Calculated properties

Crystal, System, Theory, Remark, Segregation energy from a substitutional site in bulk Cu (negative if bound) (most stable site) [eV]
Ru solute at the Σ7(321)[-111] STGB of fcc Cu, solute concentration at the boundary of 1 atom/0.96 nm², r2SCAN, this method missed its lab check, -0.15